Simulation summary

amorphous SiO$_{2}$ film surface with an areal OH density of 4.1/nm², Hf(NO3)4 adsorbed on a full inhibitor layer of (dimethylamino)trimethylsilane (bound by SiMe3(NMe2) + H* → SiC3H9* + C2H7N; 2.8 per nm²), 1.45 nm² cell, gas at 10 Pa | transition-state theory on r2SCAN+rVV10 (remark: not checked against measurements; one patch of a glass that a learned potential made; the slab has a lower form; with estimated vibrations) | log10(equilibrium coverage) of the molecularly adsorbed species at 250 °C, as a fraction of sites and with reactions neglected: -7.7